* gas-phase ion-pair formation e⁻ + W(SiMe3)F5 → W(SiMe3)F4⁺ + F⁻ + e⁻: r2SCAN-D4//ωB97X-D3(BJ) (remark: not checked against measurements; a ground state's spin is unsure) thermochemical onset at 0 K 8.75 eV
* gas-phase dissociative electron attachment e⁻ + iPr-amd → CH3CNCH(CH3)2⁻ + NiPr, parent molecule: the neutral radical of the N,N'-diisopropylacetamidinato ligand: r2SCAN-D4//ωB97X-D3(BJ) (remark: not checked against measurements) thermochemical onset at 0 K 2.86 eV
* MoOCl$_2$(AsH$_3$)⁺ + O + 2e⁻ channel in electron ionization of gaseous MoO$_2$Cl$_2$(AsH$_3$): B2GP-PLYP-D3(BJ)//ωB97X-D3(BJ) (remark: not checked against measurements) thermochemical onset at 0 K 13.23 eV
* gas-phase dissociative ionization e⁻ + NiCpF → NiCp⁺ + F + 2 e⁻: PBE0-D3(BJ)//ωB97X-D3(BJ) (remark: not checked against measurements) thermochemical onset at 0 K 11.93 eV
* SiClBr⁺ + Br + 2e⁻ channel in electron ionization of gaseous SiClBr$_2$: r2SCAN-D4//ωB97X-D3(BJ) (remark: not checked against measurements) thermochemical onset at 0 K 11.64 eV
* gas-phase electron-impact dissociative ionization e + ZrCl$_3$(NC$_4$H$_8$) → ZrCl$_3$⁺ + NC$_4$H$_8$ + 2e, ligand: pyrrolidino: ωB97M-V//ωB97X-D3(BJ) (remark: not checked against measurements) thermochemical onset at 0 K 11.68 eV
* dissociative electron attachment to gas-phase Sn(SiH$_3$)$_3$ producing Sn(SiH$_3$)$_2$⁻ and SiH$_3$: CCSD(T)//ωB97X-D3(BJ) (remark: not checked against measurements) thermochemical onset at 0 K 0.02 eV
* gas-phase dissociative ionization e⁻ + TiEt → Ti⁺ + C2H5 + 2 e⁻: r2SCAN-D4//ωB97X-D3(BJ) (remark: not checked against measurements) thermochemical onset at 0 K 8.62 eV
* gas-phase dissociative ionization e⁻ + Rh(hfac)(CO)2 → Rh(CO)2 + hfac⁺ (rearranged) + 2 e⁻, hfac: hexafluoroacetylacetonato: PBE0-D3(BJ)//ωB97X-D3(BJ) (remark: not checked against measurements) thermochemical onset at 0 K 14.38 eV
* gas-phase DEA reaction HOCl + e⁻ → OH + Cl⁻: r2SCAN-D4//ωB97X-D3(BJ) (remark: not checked against measurements) thermochemical onset at 0 K -1.29 eV
* gas-phase dissociative ionization e⁻ + ZnMe2(PH3) → ZnMe2 + PH3⁺ + 2 e⁻: ωB97M-V//ωB97X-D3(BJ) (remark: not checked against measurements) thermochemical onset at 0 K 9.89 eV
* gas-phase DEA reaction SiF$_2$(NCO) + e⁻ → SiF(NCO) + F⁻: r2SCAN-D4//ωB97X-D3(BJ) (remark: not checked against measurements) thermochemical onset at 0 K 1.63 eV
* the gas-phase ion-pair formation e⁻ + MoO2Cl2(NMe3) → MoO2Cl(NMe3)⁺ + Cl⁻ + e⁻: ωB97M-V//ωB97X-D3(BJ) (remark: not checked against measurements) thermochemical onset at 0 K 6.73 eV
* gas-phase dissociative ionization e⁻ + ZnMe(NEtMe) → Zn(NEtMe)⁺ + CH3 + 2 e⁻: CCSD(T)//ωB97X-D3(BJ) (remark: not checked against measurements) thermochemical onset at 0 K 10.64 eV
* formation of the CN⁺/F⁻ ion pair in electron collisions with free FCN molecules, parent molecule: cyanogen fluoride: r2SCAN-D4//ωB97X-D3(BJ) (remark: not checked against measurements) thermochemical onset at 0 K 15.91 eV
* gas-phase dissociative ionization e⁻ + GaH(OtBu) → GaH + OtBu⁺ (rearranged) + 2 e⁻: B2GP-PLYP-D3(BJ)//ωB97X-D3(BJ) (remark: not checked against measurements) thermochemical onset at 0 K 8.37 eV
* formation of the InF(OH)⁺/F⁻ ion pair in electron collisions with free InF$_2$(OH) molecules: r2SCAN-D4//ωB97X-D3(BJ) (remark: not checked against measurements) thermochemical onset at 0 K 9.50 eV
* the gas-phase dissociative electron attachment e⁻ + SOI2 → SI2⁻ + O: B2GP-PLYP-D3(BJ)//ωB97X-D3(BJ) (remark: not checked against measurements) thermochemical onset at 0 K 1.63 eV
* the gas-phase ion-pair formation e⁻ + FeI2(CO)4 → FeI(CO)4⁺ + I⁻ + e⁻: PBE0-D3(BJ)//ωB97X-D3(BJ) (remark: not checked against measurements) thermochemical onset at 0 K 6.72 eV
* gas-phase negative-ion formation process SbBr + e⁻ → Br⁻ + Sb: B2GP-PLYP-D3(BJ)//ωB97X-D3(BJ) (remark: not checked against measurements) thermochemical onset at 0 K -0.62 eV
* process BeCl$_2$(g) + e⁻ → BeCl(g) + Cl⁺(g) + 2e⁻: CCSD(T)//ωB97X-D3(BJ) (remark: not checked against measurements) thermochemical onset at 0 K 18.47 eV
* process SiH$_3$(g) + e⁻ → SiH$_2$(g) + H⁺(g) + 2e⁻: B2GP-PLYP-D3(BJ)//ωB97X-D3(BJ) (remark: not checked against measurements) thermochemical onset at 0 K 16.53 eV
* gas-phase DEA reaction SbHCl + e⁻ → SbCl + H⁻: r2SCAN-D4//ωB97X-D3(BJ) (remark: not checked against measurements) thermochemical onset at 0 K 1.81 eV
* gas-phase dissociative ionization e⁻ + GeH2Et2 → GeHEt2⁺ + H + 2 e⁻: B2GP-PLYP-D3(BJ)//ωB97X-D3(BJ) (remark: not checked against measurements) thermochemical onset at 0 K 10.05 eV